formula & symmetry & case & method & remark & result \\
\hline
NbMo$_{2}$WC$_{4}$ & #44 & - & MACE-MPA-0 (machine-learned potential) & - & B$_{0}$ 395 GPa \\
Al$_{9}$CuAgTi & #99 & Sn$_{\mathrm{Al}}$ defect (next to 8 Al, 2 Cu and 2 Ti), 1-in-36 replacement & DFT-HSE06 & - & mean density of states in a window of roughly ±0.4 eV centred on E$_{F}$ 0.303 states/eV per atom \\
LaAg5F8 & I-4m2 & - & DFT-r2SCAN & - & formation enthalpy -2.1 eV/atom \\
AgCuSr$_{2}$Ba$_{2}$Sb$_{2}$ & #115 & - & DFT-HSE06 & - & calculated electronic band gap 0.4 eV \\
TiSi$_{2}$NbC$_{4}$ & #156 & Nb$_{\mathrm{Ti}}$ (q = 0) defect, 32-atom cell, chemical potentials of the pure elements & SevenNet-0 (machine-learned potential) & - & formation enthalpy 0.7 eV \\
Ga$_{2}$Ir$_{2}$Ta$_{2}$Zr & #166 & (10-11) slab, film thickness 7.4 Å & DFT-r2SCAN & - & mean density of states in a window of roughly ±0.2 eV centred on E$_{F}$ 0.648 states/eV per atom \\
In$_{4}$GeS$_{3}$ & #59 & - & DFT (LDA) & - & mean density of states in a window of roughly ±0.4 eV centred on E$_{F}$ 0.248 states/eV per atom \\
ordered LaBiO$_{2}$I$_{1.5}$Br$_{0.5}$ & #107 & - & GW (G₀W₀@r²SCAN) & - & median energy of optical excitations 7.345 eV \\
Ni$_{4}$Fe$_{5}$Mn & #99 & (110) slab, film thickness 5.2 Å & DFT-HSE06 & - & calculated electronic band gap 0.0 eV \\
B$_{5}$P$_{2}$AsSb$_{2}$ & #5 & Se$_{\mathrm{Sb}}$ defect, 1-in-8 replacement & DFT-HSE06 & - & calculated largest spacing between adjacent energy levels near the Fermi level 1.595 eV; calculated HOMO-LUMO gap 0.000 eV \\
Ga$_{3}$Pt$_{4}$La$_{2}$Si & #21 & V$_{\mathrm{Ga}}$ (q = 0) defect (5-fold site), 30-atom cell, chemical potentials of the pure elements & r²SCAN+SOC & doubtful: it includes the strain energy of another functional's geometry & formation enthalpy 2.2 eV \\
InSbSe$_{3}$ & - & 2D slab & DFT-r2SCAN & - & calculated largest spacing between adjacent energy levels near the Fermi level 0.665 eV; calculated HOMO-LUMO gap 0.665 eV \\